Relaxed structures from a DFT study of an In vacancy near the interface of Al2O3 on In0.5Ga0.5As(110)

They can include metastable forms and reference structures, such as a clean host or a free molecule. Learned potentials proposed many of the starting structures, and made any amorphous part.

A periodic cell (Al60As54Ga30H4In23O90, charge -2, net moment 1 μB), relaxed in r2SCAN:
261
Lattice="11.849 0 0 0 12.4576 0 0.4713 -0.3127 30.4117" pbc="T T T"
As 1.551 8.34 0.182
As 7.301 8.385 0.159
As 1.557 0.096 0.327
Ga 3.113 6.382 0.447
As 7.635 4.358 0.46
Ga 8.897 10.118 0.73
As 7.77 0.033 0.802
Ga 8.871 6.623 0.781
Ga 2.762 2.158 0.88
Ga 2.631 10.403 0.855
Ga 8.854 2.291 1.08
H 8.606 12.394 2.059
In 0.115 8.169 2.428
In 5.996 8.306 2.45
In 11.816 0.15 2.475
In 5.987 4.275 2.549
As 10.493 5.989 2.467
In 5.845 0.025 2.635
As 4.338 6.282 2.598
As 10.428 10.339 2.622
As 4.352 10.364 2.593
As 4.402 2.18 2.67
As 10.603 2.478 2.707
As 1.524 4.162 4.283
Ga 9.055 6.258 4.479
As 7.606 8.305 4.549
As 1.661 0.035 4.559
As 7.578 0.033 4.643
Ga 9.014 2.107 4.579
As 7.624 4.189 4.609
As 1.679 8.277 4.571
Ga 8.944 10.392 4.612
Ga 2.939 2.205 4.714
Ga 2.969 6.129 4.654
Ga 2.98 10.389 4.656
In 0.151 4.16 6.499
In 11.928 0.025 6.638
As 10.337 6.205 6.646
In 6.012 8.286 6.632
In 11.912 8.293 6.62
In 6.011 0.013 6.733
As 4.409 2.086 6.737
As 10.342 2.106 6.698
In 6.022 4.16 6.681
As 4.405 6.218 6.691
As 4.42 10.38 6.682
As 10.332 10.393 6.676
As 1.684 -0.003 8.743
As 1.656 4.147 8.71
Ga 3.039 6.213 8.733
Ga 9.005 6.213 8.731
As 1.67 8.297 8.722
As 7.631 8.289 8.728
Ga 3.046 10.37 8.725
Ga 8.983 10.379 8.737
As 7.625 0.002 8.809
Ga 3.041 2.09 8.79
Ga 9.003 2.075 8.768
As 7.626 4.141 8.78
In 11.957 -0.016 10.831
In 11.966 4.127 10.83
As 4.432 6.2 10.791
In 6.041 8.265 10.806
In 11.956 8.291 10.821
As 4.459 10.355 10.765
As 10.338 10.366 10.817
In 6.021 0.001 10.879
As 4.413 2.062 10.889
As 10.349 2.063 10.873
In 6.034 4.127 10.859
As 10.357 6.203 10.852
Ga 3.1 6.196 12.847
Ga 3.154 10.344 12.834
Ga 8.908 10.376 12.83
As 1.746 -0.065 12.909
Ga 8.976 2.054 12.941
As 1.749 4.115 12.923
Ga 8.993 6.194 12.927
As 1.744 8.282 12.885
As 7.602 8.251 12.93
As 7.576 0.011 12.999
Ga 3.104 2.028 12.995
As 7.596 4.133 12.991
In 11.854 -0.101 14.857
In 11.953 8.34 14.932
As 10.26 10.302 14.852
As 4.572 10.405 14.861
As 10.451 2.063 14.958
In 12.046 4.113 15.022
As 4.37 6.175 14.969
As 10.432 6.185 14.984
In 6.003 8.226 15.024
In 5.995 4.095 15.098
As 4.446 2.003 15.153
In 6.242 0.004 15.302
Ga 2.618 6.448 16.691
Ga 3.033 10.321 16.735
As 1.599 -0.094 16.935
Ga 8.934 10.273 16.93
Ga 2.802 2.02 17.023
As 7.913 3.859 16.975
Ga 9.031 6.037 17.002
As 1.396 8.487 17.147
As 7.577 8.067 17.167
Ga 9.57 1.821 17.269
As 1.496 4.249 17.323
As 7.825 -0.002 17.448
H 4.002 10.444 17.981
H 7.169 3.992 18.288
O 3.592 6.603 18.334
O 10.341 9.957 18.291
O 10.809 2.778 18.468
O 3.407 1.416 18.91
O 9.988 5.51 18.875
O 10.466 0.436 19.089
O 4.992 4.022 19.15
Al 11.344 4.394 19.105
Al 10.997 11.304 19.22
Al 2.109 0.11 19.302
Al 3.797 5.241 19.406
Al 3.875 7.807 19.586
Al 7.054 8.403 19.62
O 5.171 8.991 19.58
Al 9.757 9.059 19.728
O 8.063 9.832 19.685
O 0.807 11.139 19.742
O 8.778 7.618 19.894
Al 11.166 1.777 19.985
Al 4.03 2.64 20.012
O 6.283 11.522 20.074
O 2.787 4.042 20.246
O 1.113 1.326 20.293
Al 9.021 5.982 20.279
Al 4.868 10.575 20.34
O 3.211 11.24 20.26
O 5.949 2.252 20.423
Al 6.255 3.969 20.407
O 0.727 5.656 20.433
O 2.313 8.322 20.361
O 7.363 5.342 20.55
O 4.536 6.456 20.526
Al 1.899 10.065 20.55
O 11.311 8.499 20.662
Al 6.327 0.628 20.776
O 10.946 3.564 20.757
O 10.083 10.688 20.775
Al 8.119 11.153 20.772
Al 0.803 7.348 20.918
O 8.057 0.478 21.133
O 6.702 7.905 21.392
Al 1.675 4.565 21.52
Al 5.947 6.275 21.614
O 10.678 1.159 21.725
O 3.552 2.099 21.694
Al 1.857 1.741 21.832
O 5.455 4.455 21.925
O 9.846 5.877 21.904
Al 11.194 9.898 21.985
O 5.242 0.359 22.081
O 4.986 10.137 22.11
O 1.205 9.914 22.167
Al 9.017 1.364 22.262
Al 10.236 4.141 22.287
O 7.774 10.43 22.395
O 8.753 3.098 22.633
O 1.14 3.161 22.551
Al 6.465 9.209 22.556
O 2.644 5.395 22.732
O 0.585 7.028 22.727
O 1.416 0.442 22.98
Al 4.827 1.914 23.021
Al 10.65 7.091 23.043
Al 11.468 0.376 23.099
O 5.213 6.549 23.182
O 10.429 8.82 23.179
O 11.041 11.187 23.303
Al 4.763 11.555 23.254
Al 4.344 4.978 23.363
O 8.953 0.387 23.736
Al 1.986 9.614 23.736
O 11.142 4.322 23.784
O 2.909 8.128 23.83
O 6.46 1.906 23.898
Al 1.979 6.567 23.941
Al 7.974 11.33 23.953
Al 7.592 3.249 24.139
O 4.283 3.363 24.061
O 4.096 0.672 24.166
O 6.148 8.69 24.187
O 3.225 10.841 24.157
O 6.278 11.638 24.183
O 11.187 1.505 24.417
Al 0.484 2.939 24.386
Al 4.541 7.602 24.417
Al 2.351 0.5 24.511
Al 10.725 9.979 24.604
O 6.902 4.703 24.663
O 10.154 6.66 24.663
O 3.616 5.978 24.92
O 0.699 9.607 24.906
O 2.081 2.178 24.957
O 8.872 10.209 24.95
Al 6.007 0.586 25.312
Al 9.49 1.234 25.273
Al 11.261 5.268 25.333
O 8.817 2.882 25.375
O 0.924 6.351 25.413
Al 3.69 2.745 25.601
O 12.141 3.793 25.945
Al 6.568 8.459 25.908
O 7.735 0.426 25.987
Al 3.349 11.005 26.018
O 2.056 -0.254 26.061
O 7.535 6.96 26.073
O 4.841 8.111 26.134
Al 9.285 6.977 26.186
O 5.023 1.759 26.345
Al 6.855 5.264 26.3
O 4.978 11.445 26.291
O 10.788 10.284 26.363
O 2.995 3.952 26.735
Al 3.786 5.563 26.657
O 10.177 5.574 26.794
O 2.553 9.64 26.793
Al 0.678 9.888 26.765
Al 8.997 10.057 26.785
O 10.07 1.403 26.918
O 7.151 9.776 26.913
O 5.379 5.391 27.095
Al 9.004 3.017 27.199
Al 1.186 6.785 27.168
O 9.462 8.334 27.283
Al 1.366 3.636 27.427
O 2.908 6.915 27.443
O 7.739 4.275 27.494
Al 3.756 8.515 27.529
O 12.146 8.24 27.576
Al 5.792 10.704 27.693
Al 7.968 0.315 27.768
O 0.952 1.897 27.843
Al 1.761 0.239 27.917
O 0.706 5.279 27.991
O 0.57 11.311 27.963
O 9.093 11.412 27.964
Al 4.975 1.157 28.093
O 3.438 0.425 28.213
O 6.312 -0.156 28.304
Al 11.091 1.782 28.305
O 8.032 1.973 28.311
O 10.419 3.459 28.382
Al 10.825 5.179 28.41
O 4.757 9.559 28.455
Al 10.669 8.223 28.639
Al 10.774 11.407 28.76
Al 6.933 3.3 28.873
O 5.408 2.54 29.018
O 10.815 0.549 29.449
O 10.473 6.6 29.364
O 10.575 9.771 29.5
H 4.705 6.203 29.757
As 2.484 3.874 30.151

A periodic cell (Al60As54Ga30H4In23O90, charge -1), relaxed in r2SCAN:
261
Lattice="11.849 0 0 0 12.4576 0 0.4713 -0.3127 30.4117" pbc="T T T"
As 1.729 8.267 0.018
As 1.603 0.021 0.274
Ga 3.115 6.086 0.267
As 7.84 4.175 0.461
Ga 8.689 6.572 0.544
Ga 8.709 9.947 0.604
Ga 9.195 1.921 0.724
Ga 2.714 2.269 0.659
Ga 2.743 10.359 0.751
As 7.821 12.284 0.884
H 8.651 12.224 2.147
In 0.652 8.069 2.327
In 5.909 8.18 2.362
In 0.336 0.305 2.523
As 4.369 2.157 2.525
In 6.063 4.185 2.468
As 4.309 6.123 2.499
In 5.802 0 2.635
As 10.087 7.012 2.572
As 10.126 9.549 2.587
As 4.365 10.302 2.578
As 10.598 2.341 2.653
As 1.505 4.112 4.264
Ga 9.042 2 4.555
Ga 2.995 2.193 4.647
As 7.655 4.109 4.569
Ga 3.044 5.992 4.634
As 7.342 8.227 4.623
Ga 8.798 10.204 4.642
As 7.566 12.401 4.617
As 1.75 -0.041 4.675
Ga 8.862 6.291 4.697
As 1.781 8.183 4.653
Ga 3.057 10.311 4.671
In 0.162 4.088 6.496
In 11.885 8.241 6.63
As 10.285 10.32 6.639
In 6.023 -0.039 6.738
In 11.887 -0.044 6.666
As 4.42 2.038 6.699
As 10.331 2.05 6.688
In 6.065 4.09 6.68
As 4.39 6.101 6.716
As 10.332 6.143 6.686
As 4.401 10.353 6.739
In 5.894 8.219 6.777
As 1.622 4.083 8.723
Ga 3.009 6.133 8.749
As 1.66 8.239 8.714
Ga 8.973 10.323 8.742
As 1.651 -0.048 8.757
As 7.622 -0.049 8.813
Ga 3.029 2.04 8.768
Ga 9.002 2.02 8.783
As 7.629 4.084 8.794
Ga 8.998 6.16 8.78
As 7.622 8.232 8.763
Ga 3.007 10.334 8.764
As 4.419 6.154 10.79
In 6.025 8.222 10.842
In 11.95 8.247 10.827
As 4.444 10.314 10.779
As 10.331 10.322 10.812
In 11.943 -0.053 10.863
In 6.007 -0.04 10.886
As 4.396 2.017 10.867
As 10.331 2.015 10.893
In 6.017 4.079 10.868
In 11.95 4.073 10.861
As 10.353 6.159 10.875
Ga 8.896 10.344 12.831
As 1.744 -0.097 12.92
As 1.742 4.082 12.933
Ga 3.096 6.16 12.857
Ga 8.972 6.154 12.944
As 1.738 8.245 12.883
As 7.593 8.219 12.949
Ga 3.146 10.309 12.858
As 7.559 -0.026 13.001
Ga 3.098 1.998 12.993
Ga 8.958 2.019 12.971
As 7.577 4.095 12.997
As 10.258 10.283 14.839
In 11.851 -0.118 14.869
In 11.922 8.3 14.912
As 4.55 10.375 14.89
As 10.442 2.038 14.985
In 12.038 4.088 15.037
As 10.411 6.148 14.984
As 4.371 6.154 14.974
As 4.446 1.989 15.143
In 6.003 4.077 15.13
In 5.998 8.206 15.051
In 6.223 -0.02 15.308
Ga 2.614 6.445 16.689
Ga 2.973 10.278 16.739
As 1.603 -0.092 16.94
Ga 8.936 10.268 16.92
Ga 2.807 2.029 17.017
As 7.928 3.83 16.997
Ga 9.03 6.018 17.023
As 1.337 8.448 17.131
As 7.589 8.059 17.176
Ga 9.612 1.772 17.329
As 1.505 4.252 17.322
As 7.82 -0.021 17.436
H 3.913 10.332 18.009
H 7.167 3.98 18.3
O 3.595 6.642 18.327
O 10.355 9.995 18.277
O 10.828 2.821 18.482
O 3.42 1.452 18.901
O 9.998 5.538 18.875
O 10.487 0.488 19.051
O 5.001 4.066 19.142
Al 11.367 4.436 19.119
Al 11.013 11.346 19.198
Al 2.127 0.149 19.305
Al 3.812 5.287 19.408
Al 3.896 7.854 19.57
Al 7.076 8.435 19.621
O 5.199 9.032 19.578
Al 9.776 9.1 19.719
O 8.08 9.868 19.679
O 0.819 11.182 19.741
O 8.804 7.655 19.896
Al 11.192 1.822 19.989
Al 4.043 2.682 20.002
O 6.299 11.564 20.071
O 2.799 4.083 20.242
O 1.133 1.366 20.294
Al 9.039 6.02 20.285
O 2.329 8.369 20.34
Al 4.888 10.613 20.341
O 3.232 11.284 20.255
O 5.963 2.294 20.409
Al 6.269 4.013 20.395
O 0.738 5.696 20.418
O 7.38 5.383 20.547
O 4.557 6.505 20.515
Al 1.917 10.109 20.542
O 11.329 8.549 20.65
Al 6.345 0.673 20.767
O 10.979 3.605 20.771
O 10.1 10.741 20.756
Al 8.134 11.196 20.759
Al 0.82 7.393 20.895
O 8.077 0.524 21.118
O 6.727 7.944 21.389
Al 1.687 4.608 21.516
Al 5.967 6.317 21.608
O 10.697 1.191 21.713
O 3.572 2.141 21.688
Al 1.877 1.792 21.832
O 5.469 4.497 21.916
O 9.873 5.914 21.906
Al 11.211 9.95 21.968
O 5.268 0.407 22.079
O 5.006 10.178 22.107
O 1.221 9.962 22.157
Al 9.037 1.404 22.253
Al 10.269 4.182 22.302
O 7.792 10.48 22.387
Al 6.49 9.251 22.546
O 8.782 3.136 22.635
O 1.165 3.208 22.561
O 2.663 5.445 22.719
O 0.608 7.077 22.707
O 1.442 0.486 22.975
Al 4.847 1.966 23.015
Al 10.675 7.14 23.032
Al 11.495 0.424 23.092
O 5.233 6.593 23.175
O 10.449 8.871 23.166
Al 4.786 11.599 23.243
O 11.057 11.237 23.291
Al 4.358 5.026 23.352
O 8.97 0.431 23.731
Al 1.995 9.662 23.723
O 11.168 4.358 23.808
O 2.928 8.184 23.819
O 6.478 1.955 23.899
Al 2.001 6.622 23.922
Al 7.985 11.377 23.946
Al 7.619 3.291 24.134
O 4.302 3.412 24.057
O 3.238 10.889 24.146
O 4.125 0.714 24.166
O 6.174 8.735 24.177
O 6.289 11.677 24.185
O 11.215 1.548 24.417
Al 0.515 2.988 24.424
Al 4.563 7.655 24.405
Al 2.38 0.543 24.5
Al 10.736 10.029 24.587
O 6.946 4.75 24.661
O 10.188 6.713 24.653
O 3.635 6.037 24.91
O 0.717 9.67 24.906
O 8.878 10.25 24.944
O 2.109 2.212 24.963
Al 6.012 0.639 25.298
Al 9.525 1.271 25.26
Al 11.302 5.316 25.345
O 8.842 2.914 25.372
O 0.946 6.425 25.394
Al 3.707 2.803 25.601
Al 6.591 8.522 25.897
O 2.069 -0.224 26.05
O 7.742 0.46 25.976
O 12.196 3.853 25.985
Al 3.365 11.032 25.992
O 7.558 7.023 26.06
O 4.853 8.209 26.12
Al 9.306 7.034 26.16
O 5.032 1.804 26.349
Al 6.883 5.324 26.292
O 10.793 10.356 26.346
O 4.979 11.49 26.298
Al 3.809 5.62 26.645
O 3.033 4.012 26.734
O 10.188 5.633 26.783
O 2.549 9.713 26.822
Al 0.673 9.975 26.761
Al 9.013 10.119 26.778
O 10.095 1.415 26.912
O 7.166 9.835 26.921
O 5.408 5.493 27.074
Al 1.212 6.874 27.135
Al 9.017 3.067 27.179
O 9.479 8.391 27.267
O 2.934 6.984 27.421
Al 1.443 3.71 27.539
O 7.751 4.32 27.494
Al 3.773 8.579 27.518
O 12.163 8.32 27.574
Al 7.961 0.36 27.745
Al 5.798 10.755 27.694
Al 1.778 0.297 27.844
O 0.965 1.916 27.814
O 0.722 5.398 27.973
O 0.512 11.431 27.979
O 9.103 11.473 27.99
Al 4.985 1.217 28.099
O 3.437 0.492 28.238
O 6.319 -0.11 28.312
Al 11.121 1.86 28.258
O 8.067 2.008 28.295
O 10.435 3.516 28.339
Al 10.859 5.234 28.384
O 4.76 9.617 28.477
Al 10.683 8.273 28.611
Al 10.742 11.481 28.825
Al 6.982 3.338 28.877
O 5.464 2.576 29.035
O 10.45 6.646 29.353
O 10.723 0.712 29.523
O 10.547 9.805 29.502
H 4.81 5.961 29.711
As 2.056 3.856 30.199
As 7.54 7.962 30.388

A periodic cell (Al60As54Ga30H4In23O90, charge +1), relaxed in r2SCAN:
261
Lattice="11.849 0 0 0 12.4576 0 0.4713 -0.3127 30.4117" pbc="T T T"
As 7.436 8.152 0.19
As 1.592 8.334 0.174
As 1.586 0.08 0.273
As 8.025 3.986 0.532
As 1.28 4.273 0.601
Ga 2.926 6.237 0.583
Ga 8.97 6.32 0.678
Ga 8.902 10.023 0.685
Ga 2.705 10.398 0.798
As 7.745 12.275 0.757
Ga 9.593 1.576 0.851
Ga 2.585 2.188 0.984
H 8.391 12.189 2.13
In 11.687 0.229 2.26
In 6.142 4.23 2.397
In 6.064 8.288 2.418
In 0.297 8.356 2.439
As 4.443 6.244 2.549
In 5.799 0.06 2.576
As 4.408 2.24 2.596
As 10.56 6.222 2.631
As 4.396 10.349 2.564
As 10.412 10.345 2.602
As 11.852 4.059 2.687
As 1.518 0.136 4.432
As 7.529 -0.001 4.633
Ga 2.962 2.163 4.637
As 7.613 4.214 4.607
As 1.621 4.308 4.569
Ga 3.126 6.322 4.612
As 7.627 8.308 4.554
As 1.724 8.368 4.617
Ga 8.997 10.379 4.639
Ga 2.978 10.497 4.593
Ga 9.06 6.26 4.669
Ga 8.664 2.094 5.101
In 0.107 0.014 6.645
In 6.014 8.348 6.646
As 4.378 10.432 6.646
As 4.358 2.137 6.703
In 6.001 4.193 6.733
In 11.916 4.222 6.706
As 4.411 6.265 6.707
In 11.943 8.348 6.679
As 10.332 10.42 6.7
In 5.96 0.049 6.778
As 10.361 2.1 6.805
As 10.332 6.283 6.761
As 1.674 0.024 8.745
Ga 3.045 10.406 8.742
As 7.593 0.035 8.823
Ga 3.029 2.107 8.813
As 1.667 4.178 8.779
As 7.6 4.173 8.814
Ga 3.034 6.258 8.774
Ga 8.953 6.264 8.829
As 1.673 8.334 8.762
As 7.592 8.34 8.751
Ga 8.965 10.413 8.773
Ga 8.959 2.103 8.884
As 4.421 6.228 10.807
As 4.439 10.385 10.768
As 10.319 10.395 10.826
In 5.997 0.025 10.921
In 11.941 0.006 10.854
As 4.395 2.085 10.887
As 10.339 2.086 10.921
In 6.006 4.15 10.911
In 11.94 4.159 10.897
As 10.336 6.236 10.886
In 6.014 8.299 10.852
In 11.936 8.323 10.865
Ga 3.126 10.366 12.846
As 1.728 -0.043 12.909
As 1.733 4.137 12.947
Ga 3.077 6.219 12.871
As 1.725 8.303 12.903
As 7.584 8.274 12.944
Ga 8.885 10.396 12.852
As 7.558 0.028 13.013
Ga 3.079 2.049 13.01
Ga 8.946 2.072 12.993
As 7.576 4.153 13.013
Ga 8.965 6.215 12.967
In 11.832 -0.09 14.864
As 10.241 10.317 14.855
As 4.551 10.418 14.851
As 10.432 2.07 14.976
In 12.018 4.123 15.046
As 4.355 6.192 14.973
As 10.415 6.199 14.988
In 5.979 8.244 15.043
In 11.924 8.355 14.953
As 4.429 2.024 15.142
In 5.979 4.114 15.136
In 6.206 0.018 15.316
Ga 2.599 6.465 16.697
Ga 3.011 10.329 16.727
As 1.591 -0.082 16.914
Ga 8.906 10.276 16.934
Ga 2.784 2.034 17.016
As 7.908 3.849 16.975
Ga 9.007 6.036 17.003
As 7.56 8.078 17.159
As 1.376 8.501 17.151
Ga 9.578 1.774 17.304
As 1.488 4.264 17.318
As 7.792 -0.007 17.444
H 3.992 10.449 17.961
H 7.148 4.013 18.274
O 3.586 6.618 18.328
O 10.328 9.972 18.279
O 10.811 2.789 18.442
O 9.978 5.522 18.843
O 3.404 1.429 18.884
O 10.464 0.455 19.037
O 4.997 4.035 19.132
Al 11.336 4.406 19.079
Al 10.991 11.318 19.203
Al 2.112 0.114 19.279
Al 3.806 5.256 19.396
Al 3.872 7.819 19.584
Al 7.045 8.424 19.611
O 5.166 9.004 19.574
Al 9.751 9.074 19.719
O 8.062 9.849 19.689
O 0.804 11.152 19.72
O 8.767 7.633 19.851
Al 11.171 1.79 19.958
Al 4.039 2.65 19.984
O 6.281 11.529 20.075
O 2.792 4.052 20.225
Al 9.009 6.003 20.245
O 3.211 11.253 20.249
O 1.115 1.33 20.266
Al 4.867 10.584 20.341
O 5.95 2.261 20.404
Al 6.259 3.978 20.39
O 0.723 5.671 20.42
O 2.306 8.337 20.35
O 7.361 5.354 20.531
O 4.536 6.467 20.52
Al 1.895 10.081 20.535
O 10.939 3.574 20.727
O 11.291 8.506 20.667
Al 6.33 0.639 20.761
O 10.087 10.713 20.768
Al 8.119 11.165 20.78
Al 0.797 7.363 20.902
O 8.06 0.492 21.116
O 6.709 7.916 21.383
Al 1.68 4.583 21.491
Al 5.955 6.286 21.6
O 10.683 1.156 21.686
O 3.57 2.109 21.671
Al 1.88 1.745 21.79
O 5.465 4.46 21.916
O 9.832 5.908 21.867
Al 11.187 9.913 21.981
O 5.26 0.375 22.086
O 4.995 10.146 22.112
Al 9.026 1.373 22.24
Al 10.213 4.172 22.233
O 1.199 9.933 22.154
O 7.782 10.443 22.407
O 1.158 3.162 22.512
O 8.756 3.109 22.62
Al 6.476 9.215 22.552
O 2.644 5.4 22.722
O 0.585 7.049 22.717
O 1.44 0.468 22.966
Al 4.845 1.935 22.999
Al 10.64 7.115 23.008
Al 11.489 0.38 23.051
O 5.222 6.553 23.173
O 10.434 8.843 23.191
Al 4.778 11.568 23.246
Al 4.346 4.988 23.342
O 11.055 11.203 23.311
O 8.958 0.395 23.717
O 11.15 4.361 23.701
Al 1.986 9.624 23.712
O 2.915 8.141 23.831
O 6.474 1.922 23.9
Al 1.983 6.581 23.915
O 4.299 3.375 24.047
Al 7.978 11.343 23.964
Al 7.613 3.259 24.134
O 3.225 10.86 24.133
O 4.11 0.709 24.178
O 6.17 8.689 24.186
O 6.277 11.645 24.199
Al 0.481 2.959 24.271
O 11.202 1.524 24.355
Al 4.553 7.606 24.406
Al 2.364 0.539 24.5
O 10.138 6.668 24.633
Al 10.739 9.998 24.613
O 6.934 4.696 24.714
O 3.631 5.983 24.921
O 0.716 9.634 24.912
O 2.078 2.215 24.978
O 8.893 10.233 24.974
Al 9.538 1.234 25.228
Al 6.033 0.623 25.29
Al 11.247 5.297 25.252
O 8.852 2.875 25.364
O 0.932 6.339 25.391
Al 3.739 2.737 25.582
O 12.082 3.79 25.833
Al 6.584 8.453 25.904
O 7.752 0.421 25.969
Al 3.357 10.99 25.968
O 2.108 -0.219 26.062
O 7.554 6.958 26.098
O 4.852 8.127 26.128
Al 9.303 6.976 26.179
Al 6.879 5.257 26.348
O 4.963 11.428 26.314
O 5.069 1.776 26.363
O 10.806 10.263 26.404
O 3.037 3.94 26.741
Al 3.823 5.57 26.655
O 10.257 5.609 26.782
O 2.561 9.657 26.802
Al 0.701 9.874 26.765
Al 9.001 10.035 26.797
O 10.147 1.354 26.868
O 7.158 9.765 26.935
O 5.404 5.421 27.138
Al 1.217 6.745 27.139
Al 9.029 3 27.163
Al 1.351 3.6 27.166
O 9.481 8.313 27.307
O 2.928 6.921 27.443
O 7.786 4.262 27.543
Al 3.771 8.522 27.508
O 12.186 8.204 27.585
Al 7.96 0.284 27.733
Al 5.782 10.695 27.699
O 1.003 1.952 27.845
Al 1.822 0.276 27.855
O 0.588 11.369 27.949
O 0.813 5.177 27.951
O 9.102 11.403 27.979
Al 5.028 1.202 28.121
Al 11.133 1.795 28.237
O 6.321 -0.165 28.31
O 3.458 0.546 28.27
O 8.115 1.924 28.286
O 10.448 3.441 28.316
Al 10.923 5.134 28.365
O 4.756 9.543 28.491
Al 10.706 8.183 28.634
Al 10.786 11.382 28.702
Al 7.076 3.243 28.937
O 5.524 2.545 29.084
O 10.805 0.58 29.447
O 10.574 6.529 29.375
O 10.612 9.752 29.485
H 4.28 5.607 29.742
